## CaHgO2 (space group C2/m)
TASK results
calculated band gap Eg: 3.51 eV

## HgK2Cl4 (space group C2/m, monoclinic), (001) face, film thickness 13.8 Å
LDA results
IP: 5.95 eV